[TM] Ru2B3 [P6_3/mmc, no. 194]: N(E) within ~0.4 eV of EF = 0.207 states/eV per atom
[PET-OMat-S (machine-learned potential)] Ir2MoMg [P4/mmm, no. 123], iron-for-molybdenum substitution, site fraction 1/8: ΔE_sub = 0.80 eV
[LDA] InAgAu(100) surface [P4/nmm, no. 129], 8.9 Å thick film (remark: doubtful): N(E) within ~0.2 eV of EF = 0.308 states/eV per atom
[r²SCAN] CdO [Fm-3m], Sr substituting for Cd, 1 in 16: lattice parameter a = 4.751 Å, average distance from the dopant site to its 6 nearest neighbors = 2.459 Å, change in cell volume per atom = 1.701 %
[PBEsol] La3Co [Pnma], (100) surface, 3.5 Å film: surface energy σ = 1.09 J m-2
[HSE06] RhFe5(100) surface [C2/m, no. 12], 8.6 Å thick film: work function = 3.72 eV
[PBEsol] Al6TaTi5 [Cmmm, no. 65], neutral titanium vacancy (next to 8 Al and 4 Ti), 36-atom supercell, referenced to the pure elements: energy of formation = 2.07 eV
[r2SCAN+D3(BJ)] 2H-TaS2, tin-for-sulfur substitution, with 2.78% tin (remark: doubtful: the cells may differ in a second way, such as a distortion that only some of them made, so their differences needn't come from the stated change): N(E) within ~0.4 eV of EF = 0.482 states/eV per atom
[AM05] Ta4Nb2MoWCo4 [Amm2] (remark: doubtful: it includes the strain energy of another functional's geometry): energy of mixing ΔE_mix (reference states: Ta2NbMoCo2 and Ta2NbWCo2, both in space group Fmm2) = -0.307 meV atom⁻¹
[PBEsol] A15 AuTa3 [Pm-3n, no. 223], beryllium-for-gold substitution, site fraction 1/8: ΔE_sub = 0.34 eV
[HSE06] V5Nb3(010) surface [Cmmm, no. 65], 11.1 Å thick film: work function = 4.88 eV
[r²SCAN] CaP2O4H4 [C2/c, no. 15], chlorine-for-oxygen substitution (2-fold site), site fraction 1/16: calculated max. energy gap near EF = 2.444 eV, calculated gap between the highest occupied and lowest unoccupied levels = 1.688 eV
[r2SCAN+SOC] Hg3S2Se [Cm, no. 8], neutral selenium vacancy, 36-atom supercell, referenced to the pure elements (remark: doubtful: it includes the strain energy of another functional's geometry): energy of formation = 1.67 eV
[optB88-vdW] Ga4NiTi5(110) surface [P4/mmm, no. 123], 7.8 Å thick film: calculated VBM–CBM gap = 0.00 eV
[r²SCAN] GaIn4P5(100) surface [I-4m2, no. 119], 6.1 Å thick film: calculated VBM–CBM gap = 0.73 eV [measured: bulk Ga0.2In0.8P (alloy, F-43m): band gap = 1.54 eV (single crystal, 300 K, direct, absorption)]
[PBEsol] Zn2AuLaSi [Imm2, no. 44] (remark: without LO-TO splitting): ω_max(Γ) = 315 cm^-1